First-principles data

Formula  Symmetry  Case  Theory  Remark  Surface energy σ [J/m^2]
Co4Pt4Ni  I4/mmm  (110) surface, 11.2 Å film  DFT-r2SCAN  doubtful: it includes the strain energy of another functional's geometry  2.28
titanium vanadium nitride Ti₃V₂N₄  C2/m  (110) facet, 11.1 Å film  DFT (LDA)  doubtful: it includes the strain energy of another functional's geometry  3.81